{"compound": "La2Pd3Cu", "space_group": "Pmm2", "method": "r2SCAN meta-GGA", "Bader partial charge averaged over La sites [e]": 1.59, "Bader partial charge averaged over Pd sites [e]": -0.93, "Bader partial charge averaged over Cu sites [e]": -0.38}
{"compound": "ScHf3Ni2", "space_group": "Pmc21", "method": "r2SCAN meta-GGA", "Bader partial charge averaged over Sc sites [e]": 1.43, "Bader partial charge averaged over Hf sites [e]": 1.06, "Bader partial charge averaged over Ni sites [e]": -2.31}
{"compound": "Th4GeAsSe2", "space_group": "P2/m", "method": "r²SCAN+rVV10", "Bader partial charge averaged over Th sites [e]": 1.75, "Bader partial charge averaged over Ge sites [e]": -2.00, "Bader partial charge averaged over As sites [e]": -1.89, "Bader partial charge averaged over Se sites [e]": -1.55}
{"compound": "CaSbTe2", "space_group": "P4/mmm", "method": "r²SCAN+rVV10", "Bader partial charge averaged over Ca sites [e]": 1.48, "Bader partial charge averaged over Sb sites [e]": 0.27, "Bader partial charge averaged over Te sites [e]": -0.87}
{"compound": "Sc3HfCo8", "space_group": "R3m", "method": "r2SCAN meta-GGA", "Bader partial charge averaged over Sc sites [e]": 1.47, "Bader partial charge averaged over Hf sites [e]": 1.39, "Bader partial charge averaged over Co sites [e]": -0.73}
{"compound": "Li4CuI5", "space_group": "R3m", "method": "r²SCAN+rVV10", "Bader partial charge averaged over Li sites [e]": 0.89, "Bader partial charge averaged over Cu sites [e]": 0.39, "Bader partial charge averaged over I sites [e]": -0.79}
{"compound": "Ca3HfSi2O9", "space_group": "P21/c", "method": "r2SCAN meta-GGA", "Bader partial charge averaged over Ca sites [e]": 1.63, "Bader partial charge averaged over Hf sites [e]": 2.72, "Bader partial charge averaged over Si sites [e]": 3.31, "Bader partial charge averaged over O sites [e]": -1.58}
{"compound": "Cu3Zn4", "space_group": "P63/m", "method": "r2SCAN meta-GGA", "Bader partial charge averaged over Cu sites [e]": -0.14, "Bader partial charge averaged over Zn sites [e]": 0.11}
{"compound": "Mg2AuAl", "space_group": "P63/mmc", "method": "r2SCAN meta-GGA", "Bader partial charge averaged over Mg sites [e]": 1.53, "Bader partial charge averaged over Au sites [e]": -4.25, "Bader partial charge averaged over Al sites [e]": 1.18}
{"compound": "413 MAX phase AlTi4N3", "method": "r2SCAN meta-GGA", "Bader partial charge averaged over Al sites [e]": -0.82, "Bader partial charge averaged over Ti sites [e]": 1.59, "Bader partial charge averaged over N sites [e]": -1.84}
{"compound": "Cr4GaC2As", "space_group": "P-6m2", "method": "r2SCAN meta-GGA", "Bader partial charge averaged over Cr sites [e]": 1.10, "Bader partial charge averaged over Ga sites [e]": -0.45, "Bader partial charge averaged over C sites [e]": -1.58, "Bader partial charge averaged over As sites [e]": -0.79}
{"compound": "Pd3PtIn2", "space_group": "Cmmm", "method": "r2SCAN meta-GGA", "Bader partial charge averaged over Pd sites [e]": -0.32, "Bader partial charge averaged over Pt sites [e]": -0.63, "Bader partial charge averaged over In sites [e]": 0.80}
{"compound": "Li3Pb", "space_group": "Fm-3m", "method": "r2SCAN meta-GGA", "Bader partial charge averaged over Li sites [e]": 0.85, "Bader partial charge averaged over Pb sites [e]": -2.54}
{"compound": "Ba3AgSn", "space_group": "P21/m", "method": "r2SCAN meta-GGA", "Bader partial charge averaged over Ba sites [e]": 1.04, "Bader partial charge averaged over Ag sites [e]": -0.93, "Bader partial charge averaged over Sn sites [e]": -2.20}
{"compound": "Rb2PaTe3O12", "space_group": "R-3m", "method": "r2SCAN meta-GGA", "Bader partial charge averaged over Rb sites [e]": 0.92, "Bader partial charge averaged over Pa sites [e]": 3.00, "Bader partial charge averaged over Te sites [e]": 3.32, "Bader partial charge averaged over O sites [e]": -1.23}
{"compound": "Ba2CaPt7B2", "space_group": "R-3m", "method": "r2SCAN meta-GGA", "Bader partial charge averaged over Ba sites [e]": 1.23, "Bader partial charge averaged over Ca sites [e]": 1.46, "Bader partial charge averaged over Pt sites [e]": -0.66, "Bader partial charge averaged over B sites [e]": 0.37}